First-principles data

[rev-vdW-DF2] HfTeSe (C2/m), at 6 GPa: DOS near EF (about ±0.2 eV) = 0.215 states/eV per atom